Computed values

With r2SCAN+rVV10, we obtain for the (102̄) surface of C₆H₆CuN₈O₄ (P2₁/c, #14) (terminated by a half layer of H, with a half layer of H and CH beneath) a cleavage energy of 24.3 meV/Å² and a tensile surface stress averaged over directions of 0.1 N/m. Calculations on interstitial hydrogen in Ba₃As₂P₄O₁₆ (C2/c, #15) with DD-RSH-CAM (remark: further charges may be stable) yield a transition level above valence band (+1/-1) of 5.00 eV and a transition level below conduction band (+1/-1) of 3.39 eV. Calculations on a pair made of carbon on the oxygen site and interstitial gallium in beta-gallia (C2/m, #12) with hybrid DFT (HSE06) (remark: at or just beyond a band edge in HSE06) yield a transition level above valence band (+1/-1) of 4.54 eV and a transition level below conduction band (+1/-1) of -0.35 eV. With hybrid DFT (HSE06), we obtain for aluminum on the silicon site in zinc silicate-III (Pnma, #62) (remark: further charges may be stable) a transition level above valence band (0/-1) of 1.32 eV and a transition level below conduction band (0/-1) of 3.38 eV. With r2SCAN with HSE06 band edges, we obtain for chlorine on the sulfur site in ZnP₂S₆ (C2/c, #15) (site 8f at 0.11 0.09 0.59) a zero phonon line (electron capture at charge 0) of 1.71 eV, a relaxation energy (electron capture at charge 0) of 0.88 eV, a mean phonon energy (electron capture at charge 0) of 34 meV, a lower bound on the Huang Rhys factor (electron capture at charge 0) of 25.8, a classical barrier to nonradiative capture (electron capture at charge 0) of 0.20 eV and an emission peak if radiative (electron capture at charge 0) of 0.83 eV. Calculations on potassium on the barium site in double perovskite Ba₂DySbO₆ with r2SCAN with HSE06 band edges (remark: further charges may be stable) yield a unpaired electrons (charge 0) of 1 and a unpaired electrons (charge -1) of 0.00. Calculations on the (100) surface of PbS (Pnma) (ending in S over Pb) with r2SCAN+rVV10 yield an outer atoms move out from slab middle (S) of -0.19 Å. With r2SCAN with HSE06 band edges, we obtain for interstitial selenium in CdZn₄Se₅ (I4̄m2, #119) (in the growth that favours it most) a formation energy with Fermi level in mid gap of 1.62 eV. With r2SCAN+rVV10, we obtain for AgAuO₂ (C2/m, #12) a theoretical band gap of 0.3 eV. Calculations on Cr on Li's site in Rb2Li14Pb3O14 (Immm) (site 8l at 0 0.35 0.27) with r2SCAN with HSE06 band edges yield an emission width at 300 K (hole capture at charge +2) of 0.64 eV. Calculations on the (110) surface of MnFeSi₂O₆ (C2/c, #15) (O-terminated, with Mn beneath) with r2SCAN+U yield a tensile surface stress averaged over directions of 1.8 N/m. With DFT (r2SCAN), we obtain for the (101̄1) surface of PdPt₃Cu₂ (P3̄m1, #164) (terminated by a half layer of Pt, with PdCu₂ beneath) a surface energy of 2.0 J/m².